- GaBAs2 in R3m, No. 160, (11-20) facet, 7.5 Å thick film: HSE06@PBE calculated minimum direct band gap 1.587 eV
- Ga2SeS in R3m, No. 160, two-dimensional crystal, 4-layer stack: r²SCAN+D3(BJ) calculated minimum direct band gap 1.614 eV
- Li2FCl in P3m1, No. 156: r²SCAN0+D4 calculated minimum direct band gap 7.677 eV
- berndtite (SnS2) in P-3m1, No. 164: PBE0@PBE calculated minimum direct band gap 3.281 eV [experiment: smallest direct gap = 2.88 eV (CdI2 type, single crystal, forbidden direct transitions, optical absorption)]
- BiScSe2Te in R3m, No. 160: optB88-vdW calculated minimum direct band gap 0.852 eV
- BaBiO2Br in I4mm, No. 107: HSE06 calculated minimum direct band gap 3.544 eV
- InGaS2 in Pmn21, No. 31, (100) facet, 3.8 Å thick film: HSE06@PBE calculated minimum direct band gap 2.016 eV
- zinc-blende SiC, (110) facet, H-passivated thin film, t = 7.7 Å: PBE0@PBE calculated minimum direct band gap 3.802 eV [experiment: bulk SiC (cubic, F-43m): smallest direct gap = 6.0 eV (300 K)]
- tetragonal TlInSe2 in I4/mcm, No. 140, (101) facet, 10.4 Å thick film: PBEsol calculated minimum direct band gap 1.247 eV [experiment: TlInSe2 (TlSe type, I4/mcm): smallest direct gap = 1.36 eV (single crystal, forbidden direct transition, extrapolated to zero pressure, optical absorption)]
- BiSbSe3 in R3m: r2SCAN calculated minimum direct band gap 0.148 eV
- Ga5P4As in Cm, No. 8, (010) facet, 3.9 Å thick film: HSE06@PBE calculated minimum direct band gap 2.712 eV [experiment: GaP0.8As0.2 (alloy, F-43m): smallest direct gap = 2.44 eV (polycrystal, 1e+17 carriers per cm³, 300 K, electroreflectance)]
- Ge3Si in P63mc, (10-10) surface, 13.9 Å film, hydrogen-capped: r²SCAN+rVV10 calculated minimum direct band gap 0.825 eV